Simulation summary

PBE gives B3Al3PSb5 (P3m1) a computed bandgap of 0.0 eV.
PBEsol gives BiF6K2Na (P4/mmm) a computed bandgap of 3.2 eV.
HSE06@PBE predicts that GeO6SnZn2 (R3) has a computed bandgap of 3.2 eV.
GW (G0W0 from PBE) gives 2H-WSe2 (P63/mmc) (+1.5% biaxial strain in the (0001) plane, other dimensions held) a computed bandgap of 1.3 eV. Experimentally, unstrained WSe2 (2H, P63/mmc) has a band gap of 1.2 eV (bulk, indirect).
vdW-DF predicts that GeSi (Pmm2) (+2.4% biaxial strain in the (001) plane, other dimensions held) has a computed bandgap of 0.2 eV. When Si0.5Ge0.5 (alloy, amorphous) is measured, the optical gap is 1.43 eV (film, hydrogenated a-Si,Ge:H, about 50 at.% Ge, magnetron sputtered, Tauc plot).
PBE gives a 2D form of S4SnTi (-1.2% biaxial strain in its plane) a computed bandgap of 0.0 eV.
PBE gives NbSe4W (P-6m2) (-4.5% uniaxial strain along [1-100]) a computed bandgap of 0.0 eV.
HSE06@PBE predicts that Ga2SSe (P-6m2) (-1.6% uniaxial strain along [1-100]) has a computed bandgap of 1.9 eV.